At the PBEsol0 level, Ba2SnTiO6 in P4/mmm (lattice fixed to that of Pb2SnTiO6) shows a calculated smallest direct gap of 4.242 eV. According to PBE, Dy2Ni3B6 in Cmmm has a volume of 10.5 Å³/atom.